First-principles data

RhInSn in Fmmm, (010) surface | RPBE | RPBE molecular adsorption energy of O₂: -0.83 eV | RPBE energy of O₂ fragments coadsorbed on neighboring sites: -3.47 eV